Calculated properties

According to DFT (PBEsol), a sheet of Cr2F3Cl3 (remark: doubtful) has an ionization potential (IP) of 6.21 eV.
According to HSE06 hybrid DFT, a two-dimensional crystal of MgFeClI2Br (remark: doubtful) has an ionization potential (IP) of 6.47 eV.
According to r2SCAN+rVV10, a (100)-oriented KAlF4 surface in #119 (film thickness 7.3 Å) has an ionization potential (IP) of 9.57 eV.
According to PBE+D3(BJ), a two-dimensional crystal of ordered In0.5Ga0.5Te in #186 (1L) (remark: doubtful) has an ionization potential (IP) of 5.25 eV.
At the PBE+D3(BJ) level, a two-dimensional crystal of ordered Hf0.8Ti0.2Se2 in #12 (1L) shows an ionization potential (IP) of 5.33 eV.
According to DFT (PBE), a (11-20)-oriented CuPt-type GaAs0.5Sb0.5 surface (film thickness 4.2 Å) has an ionization potential (IP) of 5.04 eV.
According to DFT (PBEsol), a (010)-oriented CaMgSi surface in #62 (film thickness 8.8 Å) has an ionization potential (IP) of 3.34 eV.
At the DFT (PBE) level, a (010)-oriented Mg2SnS3 surface in #71 (film thickness 13.7 Å) shows an ionization potential (IP) of 4.53 eV.
At the DFT (PBE) level, a (010)-oriented NbVO5 surface in #8 (film thickness 5.6 Å) shows an ionization potential (IP) of 7.17 eV.
At the PBE+D3 level, a (001)-oriented LaSbO4 surface in #60 (film thickness 7.7 Å) shows an ionization potential (IP) of 6.16 eV.
At the r2SCAN meta-GGA level, a (100)-oriented Al2NP surface in #115 (film thickness 5.3 Å) shows an ionization potential (IP) of 4.76 eV.
At the DFT (PBEsol) level, a (11-20)-oriented ordered Hg0.5Zn0.5S surface in #160 (film thickness 5.9 Å) shows an ionization potential (IP) of 5.85 eV.
According to WC, a (100)-oriented GaAl2P3 surface in #44 (film thickness 7.7 Å) has an ionization potential (IP) of 5.65 eV.
At the HSE06 hybrid DFT level, a two-dimensional crystal of Sn3S2TeSe3 (remark: doubtful) shows an ionization potential (IP) of 6.42 eV.
At the PBE+D3(BJ) level, a two-dimensional crystal of MoSeTe in #51 (1L) shows an ionization potential (IP) of 4.98 eV.
At the HSE06@PBE level, a (010)-oriented ordered AlAs0.5P0.5 surface in #26 (film thickness 13.6 Å) shows an ionization potential (IP) of 5.77 eV.